Simulation summary

Ga2Sc2La(100) in I4/mmm, film 4.4 angstroms in thickness
functional: rMS-RPBEl
computed energy band gap: 0.00 eV

ordered Cs0.5Rb0.5Mg0.5Cd0.5Sb in Pmm2
functional: DSH
computed energy band gap: 1.06 eV

Ta2Te3 in C2/m, 2D sheet, 1 ML
functional: HISS
computed energy band gap: 0.00 eV

NiZr2Si2(010) in C2/m, film 7.7 angstroms in thickness
functional: HSE06
computed energy band gap: 0.00 eV

Ga2AsBi(110) in I-42d, film 19.1 angstroms in thickness
functional: HSE12s+SOC
computed energy band gap: 0.45 eV

CrW2 in I4/mmm
functional: HSE06
computed energy band gap: 0.00 eV

BiIn2Te(010) in Cmcm, film 8.9 angstroms in thickness
functional: HSE06
computed energy band gap: 0.00 eV

NiRu2Ti in P4/mmm
functional: r2SCAN
computed energy band gap: 0.00 eV

CoRuZrSc(110) in F-43m, film 4.5 angstroms in thickness
functional: PBEsol+DMFT
computed energy band gap: 0.00 eV

V4TiNbGa4 in P4/m
functional: MVS
computed energy band gap: 0.00 eV

MoZr2Ge6 in C222
functional: HSEsol
computed energy band gap: 0.00 eV

LaGa3 in C2/m
functional: PBEsol
computed energy band gap: 0.00 eV

Cu2Au3(001) in C2/m, film 4.5 angstroms in thickness
functional: HSE03+SOC
computed energy band gap: 0.00 eV

Te2As2S in R-3m, 2D sheet, 3-layer
functional: HSE06+D3
computed energy band gap: 1.16 eV

Pt3Mo in P6_3/mmc
functional: r2SCAN
computed energy band gap: 0.00 eV

GaV3C in Cmcm
functional: HSE06
computed energy band gap: 0.00 eV

TaTi2O6 in P-31m, (11-20) surface, 9.9 Å film
functional: PBEsol+DMFT
computed energy band gap: 0.00 eV

ordered Cs0.75Rb0.25AuO in Imm2
functional: r2SCAN
computed energy band gap: 1.70 eV

ordered Cs0.5Rb0.5InO(010) in Cm, film 7.1 angstroms in thickness
functional: HSE03+SOC
remark: doubtful: the cells may differ in a second way, such as a distortion that only some of them made, so their differences needn't come from the stated change
computed energy band gap: 1.44 eV

Al4Pt2Rh in C2/m
functional: HSEsol
computed energy band gap: 0.00 eV

IrNi2Sb6 in P-31m, (10-11) surface, 11.3 Å film
functional: r2SCAN
computed energy band gap: 0.00 eV

GaPd2Ba(11-20) in P6_3/mmc, film 8.8 angstroms in thickness
functional: LDA
computed energy band gap: 0.00 eV

Au3LiNa2C6 in R32
functional: sX-LDA
computed energy band gap: 2.53 eV

iron disilicide (FeSi2) in P4_2/mnm
functional: r2SCAN
computed energy band gap: 0.58 eV
observed: FeSi2 (β, Cmce): band gap 0.85 eV (direct)